## GeSi3C4 [P-43m]
GFN1-xTB (tight binding) results
volume: 12 Å³ per atom

## CoNiSi₂ [P2₁]
r2SCAN meta-GGA results
volume: 11 Å³ per atom